{"compound": "amorphous oxide of In and Ga in the atomic ratio 3:1", "system": "In atom (bonded to 7 O; 3.89 Å from the defect) at interstitial H (charge -1; as H on metal; nearest metals Ga at 1.6 Å, Ga at 2.9 Å, In at 2.9 Å, In at 3.0 Å and Ga at 3.2 Å)", "method": "HSE06 on r2SCAN geometries", "remark": "such values missed their lab check, which had only other elements; a learned potential made the glass; usually not the lowest form at this charge", "¹¹⁵In quadrupolar coupling constant C_Q [MHz]": -189}
{"compound": "2H-WS2", "space_group": "P63/mmc", "system": "Ta on W's site next to a vacancy of W, 2H polytype, at the measured lattice, charge -1, atom: S with 1 W at 2.37 Å and 1 Ta at 2.40 Å, 2.4 Å from the defect", "method": "PBEsol ΔSCF on r2SCAN geometries", "remark": "such values missed their lab check, which had only other elements; less sure, as charge may have moved towards the hole", "S 2p XPS chemical shift relative to the defect-free host [eV]": -1.76}
{"compound": "Ir", "space_group": "No. 225", "system": "(111) cleavage through a layer of substitutional Au on Ir sites, 3.91 Au atoms/nm² (1 per 4 primitive surface cells), charge-neutral supercell, cleaved between atomic layers 2.22 Å apart, Au on the relaxed cleavage surface", "method": "r2SCAN", "work function Φ (of the face with Au) [eV]": 5.52}
{"compound": "amorphous oxide of Ga and Zn in the atomic ratio 2:1", "system": "O atom (neighbours Ga at 1.80 Å (which has 4 O), Ga at 1.94 Å (5 O), Ga at 1.97 Å (3 O); 2.9 Å from the defect) at an O vacancy with one H 3.0 Å away (charge 0; as H on metal; the missing O was bonded to 2 Ga and 2 Zn; the metals nearest to the vacant site are Ga at 1.9 Å, Zn at 2.1 Å, Ga at 2.1 Å, Zn at 3.2 Å and Ga at 3.2 Å)", "method": "HSE06 on r2SCAN geometries", "remark": "not checked against measurements; a learned potential made the glass; this form is never the stable one in HSE06", "¹⁷O isotropic hfcc [MHz]": -32.7, "¹⁷O hyperfine coupling A_xx (smallest-magnitude principal value) [MHz]": -22.9, "intermediate-magnitude principal component of the oxygen-17 hyperfine interaction [MHz]": -23.1, "largest-magnitude ¹⁷O A-tensor principal component [MHz]": -52.2}
{"compound": "Sn(NMe2)4 adsorbed on bare GaN(10-10)", "system": "coverage 1.01 × 10¹⁴ cm⁻², molecular state", "method": "r2SCAN+rVV10", "minimum Sn-N distance between adsorbate Sn and surface N [Å]": 2.12, "minimum N-Ga distance between adsorbate N and surface Ga [Å]": 1.96, "largest-magnitude change in Sn-N bond length on adsorption (signed) [Å]": 0.352, "largest-magnitude change in C-N bond length on adsorption (signed) [Å]": 0.029, "largest-magnitude change in C-H bond length on adsorption (signed) [Å]": -0.010}
{"compound": "CoCl₂ in its bulk form", "space_group": "R-3m", "system": "etch reaction CoCl2(s) + 2 N2H4(g) → CoCl2(N2H4)2(g)", "method": "ωB97M-V//r2SCAN+rVV10", "remark": "only r2SCAN+rVV10 has a lab check's verdict; another spin state is close in energy", "overall reaction energy per atom removed [eV]": -0.12}
{"compound": "entrance-channel complex of gas-phase protonolysis, SnCl₂ + (CH₃)₃CNH₂ → Sn((CH₃)₃CNH)Cl + HCl", "system": "spin multiplicity 1", "method": "PBE0-D3(BJ)//ωB97X-D3(BJ)", "remark": "not checked against measurements", "enthalpy at 298 K with respect to the infinitely separated reactants [kJ mol⁻¹]": -110.7}
{"compound": "bilayer of HfSSe (Se-Hf-S from the bottom) on HfSSe (S-Hf-Se from the bottom) in AbC AcB stacking", "system": "bottom-up stacking notation, uppercase anions", "method": "optB86b-vdW", "remark": "not checked against measurements; sensitive to the choice of valence shells", "spacing of the atomic planes bounding the van der Waals gap [Å]": 3.123}
{"compound": "ordered ZnSe₀.₂₅S₀.₇₅", "space_group": "No. 215", "system": "Cu-on-Zn substitution, atomically ordered alloy", "method": "HSE06", "remark": "a further charge may be stable; this method missed its lab check", "most positive thermodynamically stable charge state [e]": 0.00, "lowest thermodynamically stable charge state [e]": -1}
{"compound": "bixbyite In₂O₃", "space_group": "No. 206", "system": "Re-on-In substitution, indium site having 6 oxygen neighbours, mean distance 2.19 Å, excess of spin-up over spin-down worth 0 μB at charge +4 and 1 μB at charge +3", "method": "r2SCAN", "remark": "from an extrapolated curve; such barriers missed their lab check, and real ones can be far lower", "classical activation energy for electron capture at charge +4, from the CC diagram [eV]": 0.24}
{"compound": "a single B adatom on bare WC(0001), ending in W", "method": "RPBE", "remark": "not checked against measurements", "ΔE_ads from the free atom (negative = exothermic) [eV]": -4.869}
{"compound": "interstitial C at the coincidence interface of B20 CoSi(001) with TiN(001)", "system": "areal solute density 1/0.77 nm⁻², commensurate 4:9 surface cells, θ = 0°, ε(TiN) = -2.4%, -2.4%", "method": "RPBE", "remark": "the same calculation in r2SCAN missed its lab check; an idealized interface, with no sites tried inside the TiN; the interface was relaxed in a higher electronic state; the host has moments that may be an artifact", "Δ(2γ_int) per solute atom in the Rice-Wang model, solute on the CoSi fracture surface (negative = embrittling) [eV]": 0.35}